Calculated properties

Mg13Se7S6 [R-3], temperature: 1200, phases: crystal
functional: r2SCAN
V$_{cryst}$ (AIMD, 1200 K): 20.69 Å3/atom